Simulation summary

[TASK] interstitial O near the interface of amorphous Al2O3 on amorphous In3GaZn2O8, 1.3 Å into the amorphous Al2O3 from interface 1, bonded to 2 O at charge +2, bonded to 3 Al at charge -2 (remark: one site in one model; shallow levels aren't counted; includes a wider rearrangement of the stack; the defect moves or rebonds away from this site; its depth differs with its charge): equilibrium trap charge state with EF at Ev of a-In₃GaZn₂O₈ = 1 e, defect charge state with the Fermi level at the conduction band edge of amorphous In₃GaZn₂O₈ = -2 e
[HSE06] wurtzite ZnO, (Hᵢ + In_{Zn}) complex, spin magnetic moments of 1 and 0 μB in charge states +1 and 0, respectively, metastable in charge state 0 (remark: one charge is never the lowest (negative U); the pair isn't bound at some charges): transition level ε(+/0) measured from the VBM = 2.35 eV, transition level ε(+/0) measured down from the CBM = 0.20 eV
[harmonic transition-state theory on r2SCAN+rVV10//rev-vdW-DF2] elementary step SiI₃CH₃* → CH₃* + SiI₃* over Si/Ti-terminated C54-TiSi₂(131) with lattice axes ordered a < b < c (remark: the same calculation in rev-vdW-DF2 missed its lab check on barriers; it probably has a faster way to split; only an estimate, as no saddle converged): base-10 logarithm of the per-site reverse rate constant in s⁻¹ at 300 °C and unit coverages = 6.2, log10 of the reaction probability per incident gas molecule at 300 °C = 0.0
[r2SCAN+rVV10] NiCl2(10-14) with one added NiCl2 unit, reaction Ni* + 2 Cl* + 2 NMe3(g) → NiCl2(NMe3)2(g) at the added Ni atom (originally bonded to 4 Cl), 1.44 nm² cell (remark: not checked against measurements): overall reaction energy, normalised to the number of atoms removed = -1.24 eV